Crystal; Symmetry; System; Theory; Formation energy [eV]
TiNb2Mo4Al; No. 166; neutral Al on the Mo site (AlMo) (14-fold site), 32-site supercell, all Δμ = 0 relative to the elemental phases; DFT-PBEsol; -0.46